First-principles data

adsorbate-free zinc-blende ZnS(110) surface, etch step *ZnF + HF(g) → *ZnF-F + H (on 1 S) (HF splitting its H-F bond; once the site has reacted with 1 HF), 1.22 nm^2 surface supercell / r²SCAN+rVV10 / Zn-F distance of the newly formed bond in the product: 1.82 Å
wurtzite-phase ZnO(10-10) after fluorination, at 11.9 F per nm², etch step *ZnF + HF(g) → *ZnF-F + H (on 1 O), where F is shared with Zn and Zn (HF splitting its H-F bond), before the step the site Zn has bonds of 1.88, 1.93 and 1.99 (to O) and 2.05 Å (to F), 1.34 nm² slab cell / r²SCAN+rVV10 (remark: the surface is metastable, as it has a lower form) / product Zn-F bond length (new bond): 2.21 Å